- Ga2 Hf5 N6 [P-3m1, #164]: DFT-r2SCAN magnetic moment 0.00 μB per atom
- Ba1 Co1 Gd2 O5 [Immm, #71]: r²SCAN+U magnetic moment 0.00 μB per atom
- Ni2RhZn2 [C2/m]: DFT-r2SCAN magnetic moment 0.00 μB per atom
- Na1 O2 Y1 [R-3m, #166]: DFT-r2SCAN magnetic moment 0.00 μB per atom
- Ba2 Bi1 [I4/mmm, #139]: DFT-PBE magnetic moment 0.00 μB per atom
- Zr2CH [P3m1]: DFT-r2SCAN magnetic moment 0.16 μB per atom
- Ga1 Zn4 [P-3m1, #164]: DFT-r2SCAN magnetic moment 0.00 μB per atom
- Cs2 Cu1 I3 [Cmcm, #63]: r²SCAN+rVV10 magnetic moment 0.00 μB per atom
- Se7 Sn4 Sr3 [C2, #5]: DFT-r2SCAN magnetic moment 0.00 μB per atom
- ordered Sr0.25Ca0.75O [Pm-3m, #221]: DFT-r2SCAN magnetic moment 0.00 μB per atom
- Al1 Cl1 H4 Sr1 [P-1, #2]: DFT-r2SCAN magnetic moment 0.00 μB per atom
- O4 Sn2 Th1 [I4/mmm, #139]: r²SCAN+rVV10 magnetic moment 0.00 μB per atom